Simulation summary

compound; space group; case; functional; remark; result
Co3NiAg2Sb8; Cm; -; PBEsol; -; formation energy -0.05 eV per atom
MnPd4Zn3; Pmmm; -; HSE06; -; magnetic moment 0.61 μB per atom
InSnI3; C2/m; (110) surface plane, 8.6 Å film; LDA; doubtful: it includes the strain energy of another functional's geometry; surface energy 0.22 J/m²
LaScTiIr2; I-4m2; (100) surface, 8.5 Å film; TM; -; density of states within about 0.2 eV of the Fermi level 0.973 states/eV per atom